Simulation summary

compound; space group; functional; bulk modulus [GPa]
Mg4Nb2S9; No. 176; MACE-MPA-0+D3(BJ) (machine-learned potential); 71